First-principles data

With PBE+D3(BJ), we obtain for Na2HgO2 [I4/mmm] (-4.5% biaxial strain in the (001) plane) (remark: doubtful) an orientationally averaged effective hole mass (harmonic average) of 1.806 m_e.

With r2SCAN, we obtain for half-Heusler ScPdSb a cell volume per atom of 21 A^3/atom.

When unstrained Cu (Fm-3m) is measured, the plasma energy is 9.3 eV (bulk, Drude parameter), the plasma energy is 8.88 eV (Drude fit to measured dielectric function) and the plasma energy is 8.76 eV (Drude fit to optical data). With PBEsol, we obtain for Cu (+3% uniaxial deformation along [111]) a density of states within about 0.2 eV of the Fermi energy of 0.300 states/eV per atom, an average electron speed at the Fermi level of 10.83 10⁵ m/s, an unscreened plasma energy averaged over polarisation directions of 9.002 eV, an in-plane Drude plasma frequency of 9.019 eV, an unscreened plasma frequency along c of 8.969 eV and a ⟨ρλ⟩ (orientational average) of 6.607 10⁻¹⁶ Ω m².

Calculations on L12 MgAg3 ((001)-plane biaxial strain: -2.4%, cell clamped out of plane) with PET-OMat-S (machine-learned potential) yield a strain-induced change in total energy of 11.50 meV per atom and a mean in-plane stress (negative in compression) of -4.495 GPa.

Calculations on the platinum sulfide PtS [P42/mmc] (under 8 GPa pressure) with PBEsol yield a minimum optical phonon frequency ω_min at the Γ point (imaginary modes negative) of 108.5 cm-1.

Calculations on intermetallic TiAl3 [Cmmm] with r2SCAN yield a density of states within about 0.2 eV of the Fermi energy of 0.490 states/eV per atom, an average electron speed at the Fermi level of 4.802 10⁵ m/s, an unscreened plasma energy averaged over polarisation directions of 5.352 eV and a ⟨ρλ⟩ (orientational average) of 11.92 10⁻¹⁶ Ω m².

As measured, Si (Fd-3m) has a shear modulus of 64 GPa (300 K), a Young's modulus of 179 GPa (single crystal, 298 K, whisker) and a Poisson's ratio of 0.23 (polycrystal). As measured, Si (amorphous) has a Knoop hardness of 1183 kgf/mm², or 11.6 GPa. With PBE, we obtain for 2H-Si an arithmetic mean of the Voigt and Reuss shear moduli of 61.59 GPa, a polycrystalline Young's modulus (Hill) of 150.0 GPa, a total energy with respect to the diamond structure of 10.82 meV per atom, a ν_VRH of 0.218 and a calculated Vickers hardness (empirical relation) of 9.300 GPa.

Calculations on C [Fd-3m] (+1.6% uniaxial strain along [001]) with GFN1-xTB (tight binding) yield a minimum optical phonon frequency ω_min at the Γ point (imaginary modes negative) of 1303 cm-1.